Computed values

Within ωB97M-V/SMD//B3LYP-D4, H3O⁺-promoted hydrolysis of the Ge–O bond of the SiGe oxide model cluster Ge(OH)3-OSiH3 in water (+1 explicit H2O, [etchant] = 1 M, associative route) (remark: this method missed its lab check; the change with temperature is unreliable; with so few waters the barrier may be far off) is found to have a ΔG‡ at 80 °C (maximum rise in G from the reactants or any prior minimum) of 67.5 kJ/mol, a log10 of the Eyring rate constant per bond (s⁻¹) at 80 °C and 1 M etchant of 2.9, a ΔG‡ at 160 °C (maximum rise in G from the reactants or any prior minimum) of 81.5 kJ/mol and a log10 of the Eyring rate constant per bond (s⁻¹) at 160 °C and 1 M etchant of 3.1.

A Ga atom (bonded to 5 O; to 4 O without the defect; 2.48 Å from the defect) at interstitial H (charge -1; as a hydroxyl; nearest metals Ga at 2.3 Å, Ga at 2.5 Å, In at 2.6 Å, Ga at 2.6 Å and In at 2.9 Å) in amorphous ternary oxide containing indium and gallium in a mole ratio of 1 to 1 was studied in HSE06 on r²SCAN geometries (remark: such values missed their lab check; a learned potential made the glass; metals trap two of the electrons, and in HSE06 such forms are almost never as stable as charge +1; includes a lasting rearrangement of the glass), where its C_Q(⁷¹Ga) equals 22.8 MHz.

A Ga atom (bonded to 5 O; to 4 O without the defect; 2.66 Å from the defect) at interstitial H (charge -1; as a hydroxyl; nearest metals Ga at 2.5 Å, Ga at 2.7 Å, In at 2.7 Å, In at 2.7 Å and Zn at 2.8 Å) in amorphous In-Ga-Zn oxide (In:Ga:Zn = 1:4:1) was studied in HSE06 on r²SCAN geometries (remark: such values missed their lab check; a learned potential made the glass; metals trap two of the electrons, and in HSE06 such forms are almost never as stable as charge +1; includes a lasting rearrangement of the glass; the sign means little, as η is near 1), where its C_Q(⁷¹Ga) equals -15.8 MHz.

Within PBEsol ΔSCF on HSE06 geometries, a Si atom (bonded to 2 Si at 2.33 to 2.34 Å and 1 Ge at 2.38 Å; 0.0 Å from the defect's centre; 0.7 Å into the Si0.5Ge0.5 from the interface) at a Si dangling bond (backed by two Si and one Ge, a model of the Pb1 centre) (charge -1; 0.7 Å into the Si0.5Ge0.5 from the interface) in a stack of SiO2 on strained Si0.5Ge0.5(001) lattice-matched in plane to Si (remark: atoms' shifts narrowly missed their lab check; one small model of the interface; the alloy is an ordered stand-in; the frozen core made Si's shifts 12% too large in test molecules) is found to have a defect-induced shift in the Si 2p binding energy of the same atom of -1.29 eV, an initial-state Si 2p binding energy shift relative to the same atom in the defect-free structure of -1.05 eV and a contribution of final-state screening to the silicon 2p XPS shift compared with the same atom without the defect of -0.24 eV.

A free-standing 0.78 nm diameter [100] nanowire of cubic trimolybdenum silicide in Pm-3n (16-atom Mo12Si4 repeat unit) was studied in RPBE on rescaled r²SCAN geometries (remark: not checked against measurements), where its E − E_bulk per atom at 0 K equals 1.297 eV per atom and its excess energy normalized by the nominal surface area at 0 K equals 2.73 J/m2.

The recoil ejection of HfF from the surface of clean amorphous HfO2 after replacing O with 2 F at 0.8 nm⁻² (outward-normal kick to the whole HfF group incl. shared ligands, 5 Hf-O and 1 F-Hf bonds to the surface, Hf 1.08 Å below the highest atom, 1.19 nm² cell, 0 K, one trajectory, 20.49 eV recoil, departing fragment = kicked atoms plus ligands that stayed on them, minus any that broke away) was studied in r²SCAN molecular dynamics (remark: a learned potential made the glass), where its spin moment integrated in the departing fragment's atomic spheres at 13.28 fs equals 0.00 μB, its spin moment integrated in the departing fragment's atomic spheres at 24.21 fs equals 0.00 μB, its spin moment integrated in the departing fragment's atomic spheres at 37.84 fs equals 0.00 μB, its spin moment integrated in the departing fragment's atomic spheres at 51.91 fs equals 0.00 μB, its spin moment integrated in the departing fragment's atomic spheres at 67.86 fs equals 0.00 μB and its spin moment integrated in the departing fragment's atomic spheres at 85.69 fs equals 0.00 μB.

Within RPBE on r²SCAN geometries, an interstitial copper atom (Cu_i) in cubic trinickel silicide in Pm-3m (remark: not checked against measurements; it pushes an atom of Ni off its site) is found to have a solution energy of Cu relative to bulk Cu of 3.52 eV.

a silicon vacancy (V_Si) near the interface of SiO2 with (110)-oriented Si0.75Ge0.25 coherently strained to silicon (d_int = 2.9 Å (in Si0.75Ge0.25, from interface #1)) was studied in DFT-HSE06 (remark: one site in one model; a metastable level; includes a wider rearrangement of the stack; the carrier is trapped on other atoms nearby; its rebonding leaves an atom further out short of a bond; this method missed its lab check), where its (0/-1) charge transition level above the VBM of Si0.75Ge0.25 equals 0.78 eV.

Within r²SCAN+rVV10, Cl2 on Si(111) terminated by one Cl atom per surface Si atom (molecular adsorbate, areal density 0.87 nm⁻²) is found to have a min. nonbonded d(Cl···Cl), adsorbate-surface of 3.66 Å and a maximum change in Cl–Cl bond length upon adsorption of 0.000 Å.

The etch step *Al + *NH2 + HBr(g) → *Al-Br + NH3(g) (HBr turning NH2 into NH3; once the site has reacted with 1 HBr) on AlN(10-10), with one F on each top Al and one H on each top N (0.93 nm² cell) was studied in rev-vdW-DF2//r²SCAN+rVV10 (remark: not checked against measurements; a higher saddle may lie on the way; a lower path may exist; includes a rearrangement after desorption; includes the relief of any strain from the step before; the reference surface relaxed to a lower form; the saddle covers only a later part of the step), where its effective activation energy Ea,eff (largest rise from any state to any subsequent state, desorption included) equals 2.87 eV.

Within rev-vdW-DF2//r²SCAN+rVV10, the reaction Ga(OCH3)* + F* + CH3OH(g) → Ga(OCH3)2* + HF(g) at a top Ga atom (originally bonded to 6 F) on GaF3(01-12) (6-fold coordinated site) (A = 2.01 nm² per surface cell) (remark: not checked against measurements; a state may be metastable) is found to have a reaction energy of the ligand's uptake of -0.06 eV.

Within DFT-HSE06, Fe on Ga's site next to In on Ga's site in wurtzite GaN in P63mc (charge +1, spin 2, about Cs symmetry, nucleus: Ga with 4 N at 1.93 to 1.96 Å, 3.24 Å from the atom with the most spin, mean of 2 alike) (remark: the isotropic part lacks core polarization) is found to have a principal value of A(⁶⁹Ga) closest to zero of 10.5 MHz, a ⁶⁹Ga principal hyperfine coupling constant (second largest in magnitude) of 11.2 MHz and a largest-magnitude principal value of the ⁶⁹Ga hyperfine tensor of 16.2 MHz.

Within DFT-HSE06, substitutional Y–Se vacancy complex, with Y at the Mo site, in freestanding monolayer 2H-MoSe2 (remark: such values missed their lab check) is found to have a (1+/0) level relative to the valence band maximum of -0.01 eV, a (1+/0) level's depth below the conduction band minimum of 1.99 eV, a (+1/0) charge transition level relative to the vacuum level of -5.74 eV, a (0/1−) level relative to the valence band maximum of 0.88 eV, a (0/1−) level's depth below the conduction band minimum of 1.10 eV and a (0/-1) charge transition level relative to the vacuum level of -4.84 eV.

the aqueous speciation reaction [Sn(H2PO4)(OH)3(H2O)2] + H3PO4 = [Sn(H2PO4)2(OH)2(H2O)2] + H2O (ligand, in any protonation state: phosphate) was studied in LC-ωPBE-D3(BJ)/SMD//B3LYP-D4 with no outer waters (remark: not checked against measurements, and ωB97M-V/SMD's mean absolute error on binding constants is 9.3 log units), where its log K value for the reaction at 25 °C equals 9.6.

A Ga atom (neighbours O at 1.81, 1.84, 1.84 and 1.88 Å; nearest metal Ga at 3.10 Å; 4.6 Å from the defect) at an O vacancy holding one H (charge 0; as H on metal; the missing O was bonded to 3 Ga; nearest metals Ga at 1.7 Å, Ga at 2.5 Å, Ga at 2.7 Å, Ga at 3.2 Å and Ga at 3.7 Å) in amorphous Ga2O3 was studied in DFT-r2SCAN (remark: not checked against measurements; a learned potential made the glass; this method's Ga and In couplings were 30 to 70% too small in two measured radicals; the isotropic part lacks core polarization; this form is never the stable one in HSE06), where its isotropic hyperfine parameter for ⁶⁹Ga equals 66.4 MHz, its principal ⁶⁹Ga hyperfine coupling constant of smallest magnitude equals 63.6 MHz, its principal value of A(⁶⁹Ga) with the second-largest magnitude equals 64.2 MHz and its largest-magnitude principal value of the ⁶⁹Ga hyperfine tensor equals 71.3 MHz.

The reaction Hf(Me2amd)2* + 2 F* → HfF2(Me2amd)2(g) (Me2amd = N,N'-dimethylacetamidinate) at the added Hf atom (originally bonded to 6 F) on (100) HfF4 with one additional HfF4 unit (A = 1.52 nm² per surface cell) was studied in RPBE//r²SCAN+rVV10 (remark: not checked against measurements), where its ΔE_des of the etch product equals 0.16 eV.